Q: What does DFT (r2SCAN) give for the (013) surface of Zr2Zn3Al (Pmm2, No. 25)?
A: The specific surface energy is 1.8 J/m².

Q: What does DFT (r2SCAN) give for the (100) surface of GdRhTe (F-43m, No. 216)?
A: The specific surface energy is 1.0 J/m².

Q: What does DFT (r2SCAN) give for the (01-12) surface of BaPb(BO3)2 (R-3, No. 148)?
A: The specific surface energy is 0.7 J/m².

Task: estimate the DFT (r2SCAN) result for the (11-1) surface of Mg8Hg3SnSe12 (P1).
Answer: specific surface energy 0.4 J/m²

Q: What does r²SCAN+rVV10 give for the (11-22) surface of Tb10In3Sb3 (P-62m, No. 189)?
A: The specific surface energy is 1.2 J/m².

Task: estimate the DFT (r2SCAN) result for the (111) surface of BaHgGeTe4 (Ama2).
Answer: specific surface energy 0.3 J/m²

Q: What does r²SCAN+rVV10 give for the (102) surface of AgHg2InTe4 (I-4)?
A: The specific surface energy is 0.3 J/m².

Task: estimate the r²SCAN+rVV10 result for the (023) surface of Sc4SbS2 (Cmcm, No. 63).
Answer: specific surface energy 1.2 J/m²

Task: estimate the DFT (r2SCAN) result for the (20-1) surface of HfZr5C5 (C2/m, No. 12).
Answer: specific surface energy 1.9 J/m²

Q: What does DFT (r2SCAN) give for the (21-30) surface of Zr6NiBi2 (P-62m, No. 189) (without spin polarization)?
A: The specific surface energy is 1.5 J/m².

Q: What does DFT (r2SCAN) give for the (310) surface of NdMn3V4O12 (Im-3, No. 204)?
A: The specific surface energy is 1.4 J/m².

Task: estimate the DFT (r2SCAN) result for the (010) surface of Zr2PdGa3 (Cm).
Answer: specific surface energy 1.7 J/m²

Q: What does DFT (r2SCAN) give for the (201) surface of Sc2WO6 (P42/mnm, No. 136)?
A: The specific surface energy is 1.2 J/m².

Q: What does DFT (r2SCAN) give for the (11-23) surface of SrY2O (R-3m, No. 166)?
A: The specific surface energy is 0.5 J/m².

Q: What does DFT-LDA give for the (101) surface of Ca2Pt2Ge (C2/c, No. 15)?
A: The specific surface energy is 1.1 J/m².

Task: estimate the r²SCAN+rVV10 result for the (10-14) surface of CaMgO2 (R-3m).
Answer: specific surface energy 1.0 J/m²

Task: estimate the DFT (r2SCAN) result for the (101) surface of ErPt (Pnma, No. 62).
Answer: specific surface energy 1.4 J/m²

Task: estimate the r²SCAN+rVV10 result for the (101) surface of chalcopyrite CaGeN2.
Answer: specific surface energy 1.8 J/m²

Task: estimate the DFT (r2SCAN) result for the (010) surface of ScRh2Sn2 (Pmmn, No. 59).
Answer: specific surface energy 1.1 J/m²

Task: estimate the DFT (r2SCAN) result for the (213) surface of CdZnSn2As4 (I-4, No. 82).
Answer: specific surface energy 0.7 J/m²

Q: What does r²SCAN+rVV10 give for the (110) surface of Th3TlC (Pm-3m, No. 221)?
A: The specific surface energy is 1.5 J/m².

Q: What does DFT (r2SCAN) give for the (112) surface of HfNbGe (I4/mmm, No. 139)?
A: The specific surface energy is 1.9 J/m².

Task: estimate the DFT (r2SCAN) result for the (001) surface of SrRhSi2 (Cmcm, No. 63).
Answer: specific surface energy 1.1 J/m²

Q: What does DFT (r2SCAN) give for the (101) surface of Er2FeGa8 (P4/mmm, No. 123)?
A: The specific surface energy is 1.2 J/m².